DFT results

1. C (No. 227), under (110)[11̄0] shear, all other stress components relaxed: r2SCAN meta-GGA C–C distance for the most elongated C–C neighbor pair under 38.5% shear strain 1.661 Å, C–C distance for the most elongated C–C neighbor pair under 40.2% shear strain 1.680 Å, C–C distance for the most elongated C–C neighbor pair under 42% shear strain 1.697 Å, C–C distance for the most elongated C–C neighbor pair under 45.5% shear strain 1.744 Å